Computed values

ScHf2Fe9 (space group R-3m) was studied in PBEsol+DMFT, where its theoretical band gap equals 0.0 eV.